Simulation summary

crystal & space group & functional & calculated energy band gap [eV] \\
\hline
LiKGeF₆ & P312, No. 149 & HSE06 hybrid DFT & 8.86 \\